Computed values

Within hybrid DFT (HSE06), V_As near the interface of coherently strained In0.5Al0.5As on In0.5Ga0.5As(001) (0.7 Å into the In0.5Ga0.5As from interface 1, at a site bonded to 1 Al + 1 Ga + 2 In) (remark: one site in one model; one charge is only metastable; this method missed its lab check; includes rebonding) is found to have a vertical charge transition level above the In0.5Ga0.5As VBM (charge -1 → -2) of 1.56 eV, an E(q = -2, geometry of q = -1) − E(q = -2, relaxed geometry) of 0.37 eV, a vertical charge transition level above the In0.5Ga0.5As VBM (charge -2 → -1) of 0.72 eV, an E(q = -1, geometry of q = -2) − E(q = -1, relaxed geometry) of 0.46 eV and a mass-weighted structural difference between the equilibrium geometries in charge states -1 and -2 of 7.7 amu^½ Å.